crystal & space group & case & theory & electronic DOS in a window of about ±0.2 eV centered on the Fermi energy [states/eV per atom] & electron spin polarization in an energy window around E_F [%] & maximum spin magnetic moment on a single atom [μ_B] & experimental value \\
\hline
iron(II) titanate (FeTiO₃) & R-3 & same cell size and shape as FeNiO₃ & PBE+rVV10L & 0.320 & -99.99 & 3.477 & unstrained FeTiO3 (R-3): ordered moment 4 μB (for Fe, approximate, neutron diffraction) \\